Computed values

Task: estimate the DD-RSH-CAM result for La_Y in YAl3N4 (space group No. 8) (chemically ordered alloy).
Answer: distance from the La atom to its nearest neighbour, N (charge +2) 2.21 Å, displacement of the La atom from the lattice site (charge +2) 0.31 Å, distance from the La atom to its nearest neighbour, N (charge +1) 2.19 Å, displacement of the La atom from the lattice site (charge +1) 0.17 Å, distance from the La atom to its nearest neighbour, N (charge 0) 2.22 Å and displacement of the La atom from the lattice site (charge 0) 0.03 Å